{"compound": "zinc-blende GeSi", "method": "SCAN", "relative total energy (Pmc21 phase taken as zero) [meV/atom]": 11.11}